Simulation summary

Within r²SCAN+rVV10, the (010) face of Cs2 Nb2 O5 S1 [P-1, no. 2] is found to have an ionisation energy of 4.0 eV.
Within r²SCAN+U, orthorhombic barium cerium oxide [Pnma, no. 62] is found to have a net magnetic moment μ of 0.0 μB per atom.
Within PET-MAD corrected by r²SCAN, by classical dynamics, H2 Li4 O3 [C2/m, no. 12] (element: Li, temperature: 600, vacancies: 2) (remark: an upper limit) is found to have a log₁₀ D*(Li) (value or upper bound, 600 K, 2% Li vacancies, MD with a DFT-corrected MLIP) of -6.21 cm²/s and a log σ_ion (or upper bound) for Li at T = 600 K and 2% Li-site vacancy concentration of -1.01 log₁₀ of S/cm.
Within r²SCAN, tricalcium diantimonide [Pnma, no. 62] is found to have a formation energy from the elements of -1.2 eV atom⁻¹. In the lab, Ca3Sb2 (La2O3 type (D5_2), P-3m1) shows a formation enthalpy of -728 kJ/mol (298 K).
Cs5 Gd1 O4 [P2_1/m, no. 11] was studied in r²SCAN (remark: the magnetic order is undecided), where its maximum local magnetic moment equals 6.80 μ_B, its magnetization equals 0.30 T and its energy of the lowest non-ferromagnetic order relative to the ferromagnetic state equals 0.0 meV per magnetic atom.
Within HSE, zinc hexafluorostannate [R-3, no. 148] is found to have a calculated energy band gap of 6.4 eV.
Within r²SCAN, P1 Pr1 Pt3 [P4/nmm, no. 129] is found to have a formation energy from the elements of -1.1 eV atom⁻¹.
Within HSE, AlF3 [Pm-3m] is found to have a calculated energy band gap of 10.2 eV. Experiment gives AlF3 (R-3c) a band gap of 11.0 eV (approximate value).
Within GGA-PBEsol, Ag3ICl2 [Cmcm] is found to have a calculated Eg^dir of 0.86 eV.
Within r²SCAN+rVV10, a neutral vacant chlorine site in Cl2 In1 Tl1 [Fm-3m, no. 225] is found to have a change in net spin moment caused by a single vacancy of 1 μ_B.
Au3 Ga4 Zn3 [Im-3m, no. 229] was studied in r²SCAN+rVV10, where its net magnetic moment μ equals 0.0 μB per atom.
Mg3Pt2AuIn3 [P-62m] was studied in r²SCAN, where its net magnetic moment μ equals 0.0 μB per atom.